Simulation summary

YScO3 (Ibca, orthorhombic) | r2SCAN+rVV10 | volume per atom 13.3 A^3/atom